First-principles data

r2SCAN+rVV10 run on pristine Cu(111), reaction Hf(NMe2)4 → Hf(NMe2)3* + NMe2* (Hf(NMe2)4 = tetrakis(dimethylamido)hafnium) at a full inhibitor layer of butyl(dimethylamino)dimethylsilane (bound by SiMe2(nBu)(NMe2) → SiC8H20N* + ½ H2; 1.3 per nm²), 1.48 nm² cell (remark: not checked against measurements; an unconfirmed saddle; the inhibitors move aside, over an unknown barrier) finished: transition-state energy (relative to the separated reactants) = 0.21 eV, activation barrier (from the adsorbed state) = 1.10 eV
HSE06+rVV10 on r2SCAN+rVV10 geometries run on Fe single atom on defective free-standing 1H-WS2 monolayer with a seven-atom vacancy (1 W + its 6 S neighbours) (remark: the same calculation in r2SCAN+rVV10 missed its lab check; the empty opening is metastable) finished: binding energy (at its deepest site, against the free atom, positive if bound) = 5.68 eV, energy relative to an adatom on the pristine sheet (at its deepest site) = -5.05 eV
LAK on r2SCAN geometries run on InGaZnO4 quenched into the amorphous state at 270 K ps⁻¹, O atom (bonded to 2 In and 1 Ga; 3.56 Å from the defect) at interstitial H (charge -1; as a hydroxyl; nearest metals Zn at 2.6 Å, In at 2.6 Å, In at 2.7 Å, Ga at 3.0 Å and In at 3.4 Å) (remark: such values missed their lab check; a learned potential made the glass; metals trap two of the electrons, and in HSE06 such forms are almost never as stable as charge +1) finished: quadrupole coupling C_Q of ¹⁷O = 5.15 MHz
ωB97X-D3(BJ) run on gaseous InCl2(NHtBu), name: (tert-butylamido)dichloroindium finished: In-Cl distance (center to ligand) = 2.302 Å, In-N distance = 1.990 Å, Cl-In-Cl angle = 114 degrees, smallest Cl-In-N angle = 119 degrees, largest Cl-In-N angle = 127 degrees
B3LYP-D4/C-PCM run on third transition state in the aqueous cleavage of the Si-O bond of Si(OH)F2-OSiH3 (a cluster model of SiO2) by H2O2 (keeping its O-O bond), 3 further explicit waters, etchant at 1 mol/L, associative path; at this point: Si-O breaks finished: Si-O distance (bond to the leaving group) = 2.240 Å, magnitude of the imaginary frequency = 143 cm-1
ωB97M-V//ωB97X-D3(BJ) run on gas-phase dissociation W(tBu)F5⁺ (in loosely held pieces) → W(tBu)F4⁺ + F (remark: not checked against measurements) finished: dissociation energy at 0 K = 4.17 eV
rev-vdW-DF2 on r2SCAN+rVV10 geometries run on C96H54 model of a-C:H at 36 at% H, one He atom, at one cell's lowest site, centred 2.48 Å from the nearest atom of the undisturbed glass, closest contact He to H 2.50 Å (remark: not checked against measurements; the glass is a bond-switching model) finished: solution energy (from the free gas, negative if bound) = -0.03 eV
r2SCAN-D4/SMD//B3LYP-D4 run on aqueous cleavage of the Si-O bond of Si(OH)2F-OSiH3 (a cluster model of SiO2) by water (helped by NH4⁺), 3 further explicit waters, etchant at 1 mol/L, associative path (remark: this method missed its lab check) finished: Gibbs energy barrier at 25 °C (largest rise from the reactants or any minimum reached first) = 54.6 kJ/mol, log10 of the Eyring rate per bond in s⁻¹ (25 °C, 1 mol/L of etchant) = 3.2
r²SCAN run on SiC (P6_3mc, No. 186), silicon interstitial at the 30-degree C-core basal-plane Shockley partial, 4H polytype, Burgers vector 1/3⟨1-100⟩, line along ⟨11-20⟩, glide plane (0001), core structure: glide set, with its core atoms paired along the line, one defect per 12.3 Å of line (remark: not checked against measurements) finished: transition level above the bulk valence band (+2/+1, at the core) = 0.77 eV, transition level above the bulk valence band (+1/0, at the core) = 1.16 eV, transition level above the bulk valence band (+3/+2, in the bulk) = 0.53 eV, transition level above the bulk valence band (+2/0, in the bulk) = 1.80 eV
HSE run on diamond cubic Si, substitutional Pt atom neighboring a substitutional As atom, charge 0, spin 1/2, about Cs symmetry, nucleus: Pt with 3 Si at 2.31 to 2.33 Å and 1 As at 2.43 Å, part of the defect and with the most spin (remark: transition-metal guests' couplings missed their lab check; much of the isotropic part may be the PAW potential's error; the orbital term is left out, and may be large) finished: isotropic ¹⁹⁵Pt hyperfine coupling a = -319 MHz
CCSD(T)//ωB97X-D3(BJ) run on the gas-phase dissociative electron attachment e⁻ + RhOI → RhO + I⁻ (remark: not checked against measurements; some of this molecule's thresholds have a large triples correction) finished: thermochemical threshold energy at 0 K = -0.62 eV
PBE0-D3(BJ)//ωB97X-D3(BJ) run on gaseous GeHEt2, name: diethylhydridogermanium (remark: not checked against measurements) finished: vertical ionization energy = 7.42 eV, adiabatic ionization energy = 6.54 eV, vertical electron affinity = 0.58 eV, adiabatic electron affinity = 1.24 eV, anion vertical detachment energy = 1.72 eV
PBE0-D3(BJ)//ωB97X-D3(BJ) run on gaseous PtOBr, name: bromooxoplatinum (remark: a ground state's spin is unsure) finished: electronic energy of the quartet relative to the doublet = 0.05 eV
HSE run on wurtzite Al0.67Sc0.33N with Hf on 4.17% of the cation sites and C on 4.17% of the anion sites, stress-free, one quasi-random Al30Sc16Hf2C2N46 cell, single domain (remark: not checked against measurements) finished: elastic constant C11 = 308 GPa, elastic constant C12 = 155 GPa, elastic constant C13 = 133 GPa, elastic constant C33 = 190 GPa, elastic constant C44 = 110 GPa
PBEsol (partly with r2SCAN force constants) + T-matrix and Boltzmann transport run on zinc-blende GeSi (F-43m), In on Si's site, ordered model, charge -1, no free-carrier scattering, 1e20 defects/cm³ (remark: the same calculation in r2SCAN missed its lab check on dopants that give free carriers; the real, disordered material conducts heat much less well) finished: reduction of the lattice thermal conductivity at 300 K = 59 %, added thermal resistivity at 300 K = 13 m K/kW
PBE0-D3(BJ)//ωB97X-D3(BJ) run on gas-phase ion-pair dissociation e⁻ + WH2F4 → WHF4⁺ + H⁻ + e⁻ (remark: not checked against measurements) finished: thermochemical threshold energy at 0 K = 10.36 eV